{"formula": "CuCo4Ni3", "sg": "P-4m2", "xc": "DFT (r2SCAN)", "average DOS within approximately ±0.2 eV of the Fermi level [states/eV per atom]": 1.009, "spin polarisation of the electronic states near the Fermi level [%]": -71.81, "max. atomic spin moment m_s [μ_B]": 1.898}
{"formula": "D03 Fe3Ga", "xc": "DFT (LDA)", "average DOS within approximately ±0.2 eV of the Fermi level [states/eV per atom]": 0.946, "⟨v_F⟩ [10⁵ m/s]": 2.616, "spin polarisation of the electronic states near the Fermi level [%]": -46.78, "max. atomic spin moment m_s [μ_B]": 2.465, "experimental value": "ordered moment 1.5 μB (for Fe, 298 K, site A)"}